We ran DFT-LDA on Ga2CuMg6 [#189] and found that its atomic volume is 19 Å^3/atom. We ran v2-sregTM on GaPt2Fe [#139] and found that its total magnetic moment per atom is 0.8 μB per atom.